First-principles data

When the (100) surface plane of orthorhombic Cd2ZnS2Te in Imm2 (6.2 Å film) is calculated with HSE06 (remark: doubtful: the cells may differ in a second way, such as a distortion that only some of them made, so their differences needn't come from the stated change), the calculated VBM–CBM gap is 2.34 eV.
We ran optB88-vdW on an Y substitutional on Nb (Y_Nb) (7-fold site) in tetragonal Nb5Se4 in I4/m (1 in 15) and found that its electronic DOS in a window of about ±0.4 eV centered on the Fermi energy is 0.542 states/eV per atom.
We ran PBEsol on tetragonal SnGeSi4 in I-4m2 (remark: doubtful: the gap is so narrow that the bands may be inverted) and found that its hole effective mass m_h* harmonically averaged over directions is 0.154 m_e.
When the (110) surface plane of tetragonal Hf2ZrNi in P4/mmm (4.5 Å film) is calculated with r²SCAN, the ⟨d_NN⟩ is 2.601 angstrom, the extent of the slab's atomic coordinates along the surface normal is 2.165 angstrom and the shortest interatomic distance is 2.480 angstrom.